r²SCAN predicts that trigonal K3TaCl2F6 [P-3m1, no. 164] has an effective mass of holes in the a–b plane of 38 m_0 and a hole mass parallel to the c-axis of 8.3 m_0. r2SCAN+U gives monoclinic W3O8 [P2/c, no. 13] a hole effective mass at 28° from [101] of 2.8 m_0, an effective hole mass parallel to b of 4.0 m_0 and a hole effective mass at 15° from [10−1] of 12 m_0. r2SCAN+rVV10 gives monoclinic C16H14O2 [P21, no. 4] an effective hole mass parallel to b of 10 m_0 and a valence-band hole effective mass at an angle of 2° to a of 15 m_0. r2SCAN+U predicts that tetragonal Rb2KNi2F7 [I4/mmm, no. 139] has an effective mass of holes in the a–b plane of 27 m_0. r²SCAN predicts that rhombohedral Sr2AgO2Cl [R-3m, no. 166] has an effective mass of holes in the a–b plane of 4.9 m_0. r2SCAN+U predicts that monoclinic Ni2V2O7 [C2/m, no. 12] has an effective hole mass parallel to b of 6.6 m_0, a m_h* (9° from c) of 6.9 m_0 and a hole mass 9° off the bc-plane normal of 12 m_0. r²SCAN gives trigonal Ac2H2TeS [P-3m1, no. 164] an effective mass of holes in the a–b plane of 1.5 m_0 and a hole mass parallel to the c-axis of 18 m_0. r2SCAN+rVV10 predicts that monoclinic Dy5C2Br9 [P21/c, no. 14] has a hole effective mass at 5° from the c* axis of 6.6 m_0, an effective hole mass parallel to b of 18 m_0 and a valence-band hole effective mass at an angle of 5° to a of 30 m_0. r²SCAN gives LaCuTa2O7Br [P4/mmm] an effective mass of holes in the a–b plane of 0.54 m_0. r²SCAN gives tetragonal Na2BaSnO4 [I-42m, no. 121] an effective mass of holes in the a–b plane of 5.1 m_0 and a hole mass parallel to the c-axis of 1.4 m_0. r²SCAN predicts that monoclinic Ba2CuAlF9 [P21, no. 4] has an effective hole mass parallel to b of 13 m_0, a m_h* (6° from c) of 13 m_0 and a hole mass 6° off the bc-plane normal of 40 m_0. r2SCAN+rVV10 gives triclinic C14H12O8S4 [P-1, no. 2] a valence-band hole effective mass at an angle of 7° to a of 1.2 m_0, a hole effective mass at 10° from [01−1] of 6.3 m_0 and a hole effective mass at 17° from [011] of 11 m_0. r2SCAN+rVV10 gives monoclinic C2H8FN4O4P [Cc, no. 9] an effective hole mass parallel to b of 8.5 m_0 and a hole effective mass along the a axis of 10 m_0. r²SCAN gives SrCrU2N5 [Immm] an effective hole mass parallel to b of 6.0 m_0, a hole mass parallel to the c-axis of 6.3 m_0 and a hole effective mass along the a axis of 8.1 m_0. r2SCAN+U predicts that trigonal LiCoRuF6 [P-31c, no. 163] has an effective mass of holes in the a–b plane of 15 m_0. r2SCAN+rVV10 gives Fr2KI3 [P-3m1] an effective mass of holes in the a–b plane of 4.2 m_0 and a hole mass parallel to the c-axis of 4.1 m_0. r2SCAN+U predicts that trigonal BaCoO2 [P3121, no. 152] has an effective mass of holes in the a–b plane of 6.5 m_0 and a hole mass parallel to the c-axis of 5.8 m_0. r2SCAN+U gives tetragonal CoGaCrO4 [P4122, no. 91] an effective mass of holes in the a–b plane of 7.2 m_0 and a hole mass parallel to the c-axis of 6.0 m_0. r2SCAN+U predicts that triclinic KCr2SnO8 [P1, no. 1] has a hole effective mass at 16° from [111] of 15 m_0, a hole effective mass at 21° from [1−10] of 20 m_0 and a hole effective mass at 7° from [01−1] of 40 m_0. r²SCAN predicts that orthorhombic Ti3SnO8 [Immm, no. 71] has a hole mass parallel to the c-axis of 1.6 m_0, an effective hole mass parallel to b of 1.8 m_0 and a hole effective mass along the a axis of 2.6 m_0. r²SCAN predicts that orthorhombic NaCuPO4 [P212121, no. 19] has a hole effective mass along the a axis of 6.1 m_0, an effective hole mass parallel to b of 9.7 m_0 and a hole mass parallel to the c-axis of 9.8 m_0. r2SCAN+rVV10 gives Rb4I3Cl [Cmmm] a hole mass parallel to the c-axis of 1.3 m_0, an effective hole mass parallel to b of 22 m_0 and a hole effective mass along the a axis of 28 m_0. r2SCAN+rVV10 predicts that monoclinic Mg3BiSb [P21/m, no. 11] has an effective hole mass parallel to b of 0.17 m_0, a valence-band hole effective mass at an angle of 5° to a of 0.85 m_0 and a hole effective mass at 5° from the c* axis of 3.2 m_0. r²SCAN gives tetragonal NaAgC2 [P4/mmm, no. 123] an effective mass of holes in the a–b plane of 0.82 m_0 and a hole mass parallel to the c-axis of 1.2 m_0.